According to DFT (PBE), cubic ordered Ba0.5Sr0.5TiO3 in Fm-3m has an E_form of -3.08 eV atom⁻¹.